When triclinic Zn2PdIrS5 in P1 is calculated with r2SCAN+rVV10, the density is 6.00 g cm⁻³, the ΔE vs. competing phases is 77 meV/atom, the atomisation energy per atom is 4.06 eV per atom and the total DOS at the Fermi energy is 0.05 per eV per atom.
When orthorhombic Cs3InBi2 in Ibam is calculated with r2SCAN+rVV10, the density is 5.35 g cm⁻³, the ΔE vs. competing phases is 16 meV/atom and the atomisation energy per atom is 2.22 eV per atom.
We ran DFT (r2SCAN) on triclinic U3N5 in P-1 and found that its density is 11.38 g cm⁻³, its ΔE vs. competing phases is -4 meV/atom and its atomisation energy per atom is 6.71 eV per atom.
We ran DFT (r2SCAN) on cubic chromium nitride in Pm-3m and found that its density is 5.88 g cm⁻³, its atomisation energy per atom is 4.35 eV per atom and its total DOS at the Fermi energy is 0.388 per eV per atom. Experiment gives CrN (NaCl type, Fm-3m) a cohesive energy of 5.14 eV per atom. Experiment gives CrN (fcc, Fm-3m) a density of 6.12 g/cm³.
When BaC2 in Cmce is calculated with DFT (r2SCAN), the density is 3.86 g cm⁻³, the ΔE vs. competing phases is 50 meV/atom and the atomisation energy per atom is 5.84 eV per atom. Measurements on BaC2 (I4/mmm) find a density of 3.9 g/cm³ (X-ray density).
We ran DFT (r2SCAN) on trigonal Nb3N2 in P-31m and found that its density is 8.22 g cm⁻³, its ΔE vs. competing phases is 76 meV/atom, its atomisation energy per atom is 6.87 eV per atom and its total DOS at the Fermi energy is 0.53 per eV per atom.
When PbCd5O2(OH)6F4 in P1 is calculated with r2SCAN+rVV10, the density is 6.10 g cm⁻³, the ΔE vs. competing phases is 25 meV/atom and the atomisation energy per atom is 3.60 eV per atom.
We ran DFT (r2SCAN) on monoclinic Ti5Ge in P21/m and found that its density is 5.21 g cm⁻³, its ΔE vs. competing phases is 54 meV/atom, its atomisation energy per atom is 4.83 eV per atom and its total DOS at the Fermi energy is 0.72 per eV per atom.
We ran DFT (r2SCAN) on monoclinic SrRu2Si in P21/m and found that its density is 6.59 g cm⁻³, its atomisation energy per atom is 5.16 eV per atom and its total DOS at the Fermi energy is 0.543 per eV per atom.
We ran DFT (r2SCAN) on hexagonal CrIrGa in P-62m and found that its density is 12.28 g cm⁻³, its ΔE vs. competing phases is 7 meV/atom, its atomisation energy per atom is 4.82 eV per atom and its total DOS at the Fermi energy is 0.59 per eV per atom.
We ran DFT (r2SCAN) on cubic cobalt phosphoselenide in P213 and found that its density is 6.44 g cm⁻³ and its atomisation energy per atom is 3.99 eV per atom. When CoPSe (pyrite type, high-pressure modification, Pa-3) is measured, the density is 6.29 g/cm³ (298 K, X-ray density).
When rhombohedral copper(I) borate in R32 is calculated with r2SCAN+rVV10, the density is 5.88 g cm⁻³, the atomisation energy per atom is 4.95 eV per atom and the total DOS at the Fermi energy is 0.341 per eV per atom.
We ran r2SCAN+U on monoclinic Ni2Rh2O5 in C2/m and found that its density is 7.04 g cm⁻³ and its ΔE vs. competing phases is 93 meV/atom.
When orthorhombic SrInRhO4 in Pnma is calculated with DFT (r2SCAN), the density is 7.08 g cm⁻³, the ΔE vs. competing phases is 19 meV/atom and the atomisation energy per atom is 4.90 eV per atom.
We ran r2SCAN+U on triclinic Ni2WO5 in P-1 and found that its density is 7.52 g cm⁻³ and its ΔE vs. competing phases is 46 meV/atom.
We ran DFT (r2SCAN) on Ba2LuO3(O2) in C2/m and found that its density is 6.73 g cm⁻³, its ΔE vs. competing phases is 86 meV/atom, its atomisation energy per atom is 5.48 eV per atom and its total DOS at the Fermi energy is 0.31 per eV per atom.
We ran r2SCAN+U+rVV10 on monoclinic AuCrF7 in P21 and found that its density is 5.18 g cm⁻³ and its ΔE vs. competing phases is 40 meV/atom.
We ran r2SCAN+rVV10 on rhombohedral HgSnAs2 in R-3m and found that its density is 8.61 g cm⁻³, its ΔE vs. competing phases is 116 meV/atom, its atomisation energy per atom is 2.52 eV per atom and its total DOS at the Fermi energy is 0.49 per eV per atom.
When cubic ZrAuAl in F-43m is calculated with DFT (r2SCAN), the density is 8.40 g cm⁻³, the ΔE vs. competing phases is 28 meV/atom and the atomisation energy per atom is 4.90 eV per atom.
We ran DFT (r2SCAN) on Mg5B4 in Immm and found that its density is 2.27 g cm⁻³, its ΔE vs. competing phases is 139 meV/atom, its atomisation energy per atom is 3.68 eV per atom and its total DOS at the Fermi energy is 0.22 per eV per atom.
When Fe4Al4Ge in P4/m is calculated with DFT (r2SCAN), the density is 5.57 g cm⁻³, the ΔE vs. competing phases is 112 meV/atom, the atomisation energy per atom is 4.21 eV per atom and the total DOS at the Fermi energy is 0.60 per eV per atom.
We ran r2SCAN+rVV10 on tetragonal PdZrF8 in P42/m and found that its density is 3.62 g cm⁻³ and its atomisation energy per atom is 4.39 eV per atom.
When BaYNiO4 in P4/mmm is calculated with r2SCAN+U, the density is 5.55 g cm⁻³ and the ΔE vs. competing phases is 178 meV/atom.
We ran DFT (r2SCAN) on cubic Na2TcPb in F-43m and found that its density is 6.41 g cm⁻³, its ΔE vs. competing phases is 634 meV/atom, its atomisation energy per atom is 2.36 eV per atom and its total DOS at the Fermi energy is 0.05 per eV per atom.
When orthorhombic Mn2MoO6 in Pnma is calculated with r2SCAN+U, the density is 4.99 g cm⁻³ and the ΔE vs. competing phases is 11 meV/atom.
We ran r2SCAN+rVV10 on orthorhombic IrZn2Sb in Pnma and found that its density is 10.65 g cm⁻³, its ΔE vs. competing phases is 134 meV/atom, its atomisation energy per atom is 3.62 eV per atom and its total DOS at the Fermi energy is 0.33 per eV per atom.
When triclinic Ba5TbTe3 in P-1 is calculated with DFT (r2SCAN), the density is 4.75 g cm⁻³, the ΔE vs. competing phases is 36 meV/atom and the total DOS at the Fermi energy is 0.35 per eV per atom.
When monoclinic Y3N in C2/m is calculated with DFT (r2SCAN), the density is 4.71 g cm⁻³, the ΔE vs. competing phases is 105 meV/atom, the atomisation energy per atom is 5.16 eV per atom and the total DOS at the Fermi energy is 0.19 per eV per atom.
We ran DFT (r2SCAN) on cubic FeBe4Ge in F-43m and found that its density is 5.23 g cm⁻³, its ΔE vs. competing phases is 138 meV/atom, its atomisation energy per atom is 3.94 eV per atom and its total DOS at the Fermi energy is 0.04 per eV per atom.
When monoclinic Mo4RhB4 in C2/m is calculated with DFT (r2SCAN), the density is 9.10 g cm⁻³, the ΔE vs. competing phases is 22 meV/atom, the atomisation energy per atom is 6.33 eV per atom and the total DOS at the Fermi energy is 0.47 per eV per atom.
When monoclinic Sc3Se3S in Cm is calculated with r2SCAN+rVV10, the density is 4.36 g cm⁻³, the ΔE vs. competing phases is 11 meV/atom, the atomisation energy per atom is 5.44 eV per atom and the total DOS at the Fermi energy is 0.33 per eV per atom.
We ran r2SCAN+U on Sr3NiO4 in R-3c and found that its density is 5.16 g cm⁻³ and its ΔE vs. competing phases is 115 meV/atom.